Computed values

1. CaPtIn (Pnma), (001)-oriented surface, Ca termination above Pt: r2SCAN specific surface energy 1.07 J m⁻²
2. CdSiSb2 (I-42d), Al on Si's site: HSE06 ε(0/−1) − Ev 0.01 eV, Ec − ε(0/−1) 0.93 eV